DFT results

Within HSE06, rhombohedral Na2PbRu3O8 (R3m, #160) is found to have a calculated electronic band gap of 1.22 eV. Within r²SCAN, orthorhombic La5IrAu2 (Pbam, #55) is found to have an electron occupation of the 5d subshell per lanthanum atom of 2.2, a mean energy of the filled lanthanum 5d states measured from the Fermi level of -1.86 eV, an electron occupation of the 4f subshell per lanthanum atom of 0.2, a mean energy of the filled lanthanum 4f states measured from the Fermi level of -1.97 eV, an electron occupation of the 5d subshell per iridium atom of 7.9 and a mean energy of the filled iridium 5d states measured from the Fermi level of -3.13 eV. tetragonal TlIn2Br2Cl (I4/mmm, #139) was studied in r²SCAN+rVV10, where its electron occupation of the 4p subshell per bromine atom equals 5.3, its centroid of the occupied Br 4p PDOS (E_VBM = 0) equals -3.32 eV, its electron occupation of the 3p subshell per chlorine atom equals 5.4 and its centroid of the occupied Cl 3p PDOS (E_VBM = 0) equals -3.49 eV. tetragonal MgAg14Sn (P4/mmm, #123) was studied in r²SCAN, where its bulk modulus equals 96 GPa.